Simulation summary

r2SCAN on HSE06 geometries gives the Si-vacancy pair (Si_Zn–V_Zn) in B4 ZnO (charge +2, spin 1, about Cs symmetry, nucleus: Zn with 4 O at 1.94 to 2.00 Å, 2.0 Å from the atom with the most spin, mean of 2 alike, the higher in isotropic coupling's size of 2 such) a ⁶⁷Zn quadrupolar coupling constant C_Q of 13.4 MHz and a spin density integrated over the atom's Voronoi cell of 0.015 electrons.